Crystal & Method & Compression modulus [GPa] & expt. \\
\hline
2H-GaP & GGA-PBEsol & 85 & GaP (cubic, F-43m): bulk modulus = 89 GPa \\